tetragonal Hf9HgSn2 in P4/mmm, #123, partner: Cu(111), face: (0 0 1) by a learned potential, on a structure that it relaxed and DFT didn't → work of adhesion to Cu(111) by a learned potential, on a structure that it relaxed and DFT didn't 3.68 J/m², wetting ratio with Cu(111) by a learned potential, on a structure that it relaxed and DFT didn't 1.03